Simulation summary

Formula	Symmetry	Case	Theory	Result
Sb2Te2S	No. 166	-	HSE06 hybrid DFT	theoretical band gap 0.5 eV
Mo3InSe3	No. 176	-	r2SCAN meta-GGA	volume 23 Å³ per atom
PtBa8O2	No. 12	-	r2SCAN meta-GGA	shear modulus 5 GPa; Young's modulus 13 GPa
Co3Pt5	Cmmm	double counting: fixed, kelvin: 600	r2SCAN+DMFT at 600 K with a fixed double counting	magnetic ions' share of the states at the poorer edge of the gap by DMFT, taken as 0 if there is no gap or a wide band sets it 0.00 %
Al6Sr4O13	No. 217	-	an estimate of Ce³⁺'s light (r2SCAN+U ΔSCF and a learned potential's force constants, scaled to measurement)	estimated energy of Ce³⁺'s 5d-4f emission 3.04 eV
Pb2Rb2Se3	No. 14	-	r2SCAN+rVV10	shear modulus 9 GPa; Young's modulus 23 GPa
BiCaO3	No. 146	-	r2SCAN meta-GGA	volume 15 Å³ per atom
ZrW2O8	P213	interstitial Mg	the study of a defect (r2SCAN, against HSE06's band edges)	defect's formation energy in mid-gap, under the growth that favours it 0.30 eV; interstitial's formation energy in mid-gap, from its element -4.08 eV
La11LuY12O48	No. 8	-	HSE06 hybrid DFT	theoretical band gap 5.4 eV
AcH2I	No. 164	Te_I defect	the study of a defect (r2SCAN+rVV10, against HSE06's band edges)	defect's formation energy in mid-gap, under the growth that favours it 2.52 eV
chalcopyrite copper aluminum selenide	-	-	r2SCAN+rVV10	formation energy -0.7 eV per atom
MoSn7Mg8Cu16Te32	No. 121	-	r2SCAN+rVV10	shear modulus 19 GPa; Young's modulus 51 GPa
SnFe10Pb3O20	No. 12	(100) surface, on: cation	r2SCAN+U	adsorption energy of CO on a metal or metalloid ion -0.33 eV
Ga7YN8	No. 8	-	r2SCAN meta-GGA	binding energy of a hydrogen-like donor 22.8 meV; orbital radius of a hydrogen-like donor 28.9 Å; static permittivity that screens a point charge 10.9
Cu3La4Si	No. 25	(001) surface	r2SCAN meta-GGA	surface energy 0.6 J/m²
NaTbO2	I41/amd	-	r2SCAN meta-GGA	density 6.46 g/cm³; energy above competing phases -118 meV/atom